{"formula": "H-covered Si(110)", "case": "reaction SiCl4(g) + H* → SiCl3* + HCl(g) (exchange with a surface group; the two bonds swap partners) at a surface Si atom, 1.25 nm² cell", "xc": "transition-state theory on r2SCAN+rVV10", "remark": "not checked against measurements; another reaction may be faster", "lg(r/s⁻¹) per free surface site, gas → TS, 1 Torr, 400 °C": -16.6, "lg(r/s⁻¹) per free surface site, gas → TS, 1 Torr, 600 °C": -12.1, "lg(r/s⁻¹) per free surface site, gas → TS, 1 Torr, 800 °C": -9.3, "lg(r/s⁻¹) per free surface site, gas → TS, 1 Torr, 1000 °C": -7.3, "common logarithm of the rate constant in s⁻¹ for the adsorbed reactant to cross the barrier at 400 °C": -7.6, "common logarithm of the rate constant in s⁻¹ for the adsorbed reactant to cross the barrier at 600 °C": -2.9}
{"formula": "SiO2(0001) (α-quartz, 9.7 geminal SiOH/nm²)", "case": "etch step (*O)SiF3 + H2S(g) → *OH + SiF3(SH)(g) (H2S breaking the last Si-O back bond; once the site has reacted with 1 HF), 1.44 nm² cell", "xc": "transition-state theory on HSE06-D3(BJ)//r2SCAN+rVV10 with a CCSD(T) cluster correction", "remark": "r2SCAN+rVV10 missed its lab check on barriers", "common logarithm of the rate in s⁻¹ per empty site for crossing the barrier from the gas at 1 Torr and 25 °C": -29.7, "common logarithm of the rate in s⁻¹ per empty site for crossing the barrier from the gas at 1 Torr and 250 °C": -16.6, "common logarithm of the rate in s⁻¹ per empty site for crossing the barrier from the gas at 1 Torr and 600 °C": -9.4, "log10 of the rate constant in s⁻¹ for passage from the adsorbed state through the TS at 25 °C": -26.0, "log10 of the rate constant in s⁻¹ for passage from the adsorbed state through the TS at 250 °C": -10.3, "log10 of the rate constant in s⁻¹ for passage from the adsorbed state through the TS at 600 °C": -1.9}